## intermetallic IrIn6 (P4/mmm)
DFT (LDA) results
remark: doubtful: it includes the strain energy of another functional's geometry
ΔEf: 0.0 eV atom⁻¹

## CSi2 (I41/amd)
hybrid DFT (HSE06) results
remark: doubtful: it includes the strain energy of another functional's geometry
ΔEf: 0.2 eV atom⁻¹

## intermetallic Sc2PdRh (P4/mmm)
PET-OMAD-S (machine-learned potential) results
ΔEf: -1.0 eV atom⁻¹

## Ga3AlP3Sb (Cm)
hybrid DFT (HSE06) results
ΔEf: -0.5 eV atom⁻¹

## W2SiGe (P2/m)
PET-OMAD-S (machine-learned potential) results
ΔEf: 0.3 eV atom⁻¹

## Cd4HgSeTe4 (I-4)
DFT-PBEsol results
ΔEf: -0.4 eV atom⁻¹

## intermetallic Nb3Ru (Fm-3m)
PET-OMAD-S (machine-learned potential) results
ΔEf: -0.2 eV atom⁻¹

## YTlGeI6 (P312)
hybrid DFT (HSE06) results
ΔEf: -1.1 eV atom⁻¹

## indium tin sulfide (InSnS3) (P-31m)
SCAN results
remark: doubtful: it includes the strain energy of another functional's geometry
ΔEf: -0.5 eV atom⁻¹

## NiCuSn4 (P4/mmm)
DFT-PBEsol results
ΔEf: -0.1 eV atom⁻¹

## intermetallic Pt4Pd6LiCu (I4/mmm)
AM05 results
remark: doubtful: it includes the strain energy of another functional's geometry
ΔEf: -0.1 eV atom⁻¹

## Cd3ZnSeTe3 (R3m)
optB88-vdW results
ΔEf: -0.5 eV atom⁻¹

## Rb2PbCd2S4 (C2/m)
PET-MAD-S 1.6 (machine-learned potential) results
ΔEf: -1.0 eV atom⁻¹

## Mo2ReSSe5 (Cm)
r2SCAN+rVV10 results
ΔEf: -0.6 eV atom⁻¹

## Al2LaInSi (I4mm)
optB88-vdW results
ΔEf: -0.3 eV atom⁻¹

## Zn2GeO4 (I-42m)
hybrid DFT (HSE06) results
ΔEf: -1.6 eV atom⁻¹

## niobium molybdenum nitride (Nb2Mo3N5) (P-6m2)
hybrid DFT (HSE06) results
remark: doubtful: it includes the strain energy of another functional's geometry
ΔEf: -0.6 eV atom⁻¹

## In3B2P2As3 (R3m)
DFT-PBEsol results
ΔEf: 0.2 eV atom⁻¹

## intermetallic PtRu3 (Pm-3m)
mBEEF results
ΔEf: 0.0 eV atom⁻¹

## intermetallic Nb2Pt (I4/mcm)
DFT (LDA) results
remark: doubtful: it includes the strain energy of another functional's geometry
ΔEf: -0.4 eV atom⁻¹

## niobium ruthenium silicide (NbRuSi2) (P4/nmm)
PET-OMat-S (machine-learned potential) results
ΔEf: -0.4 eV atom⁻¹

## intermetallic Hf6MoW2Pd3 (Cmmm)
SevenNet-l3i5 (machine-learned potential) results
ΔEf: -0.4 eV atom⁻¹

## Rb2HfBrI5 (I4mm)
DFT (r2SCAN) results
ΔEf: -1.6 eV atom⁻¹

## Ca2RuNiGe2 (P-4m2)
DFT-PBEsol results
ΔEf: -0.6 eV atom⁻¹

## Zr3NiPdCuAl3 (P-6)
DFT-PBEsol results
ΔEf: -0.6 eV atom⁻¹

## intermetallic ScAgSn (F-43m)
PET-OMat-S (machine-learned potential) results
ΔEf: -0.4 eV atom⁻¹

## intermetallic ZrAuGa (P63/mmc)
rSCAN results
ΔEf: -0.6 eV atom⁻¹

## K2PbSeTe (P21/m)
PET-OMat-S+D3(BJ) (machine-learned potential) results
ΔEf: -0.8 eV atom⁻¹

## Ag2ZnSnS2Se2 (Fmm2)
PET-OMat-S (machine-learned potential) results
ΔEf: -0.4 eV atom⁻¹

## BeCd3Te4 (Amm2)
SCAN+rVV10 results
ΔEf: -0.4 eV atom⁻¹

## Hg2Ge2P3Sb (C2)
PBEsol+D3 results
remark: doubtful: it includes the strain energy of another functional's geometry
ΔEf: 0.0 eV atom⁻¹

## ZnCdPb2P3As (P1)
DFT-PBEsol results
ΔEf: 0.1 eV atom⁻¹